Simulation summary

amorphous SiO2 with one OH group to six Si (modelled as Si36O75H6), reaction Si-OH + H2 → Si-H + H2O of one molecule with one Si-OH bond, at one 1.62 Å bond picked as typical, with the attacked Si bonded to 4 O, and the leaving O to 1 H and 1 Si at an angle of 116° to the bond
functional: r2SCAN+rVV10
remark: the glass is a bond-switching model
ΔZPE of the pre-reaction complex (vs. free molecule + bare glass): 0.11 eV
ZPE correction to the TS energy (relative to the gas-phase molecule and the empty glass): 0.14 eV
ZPVE correction to the reaction energy (free molecule and guest-free glass as reactants, by-product released to the gas phase): 0.16 eV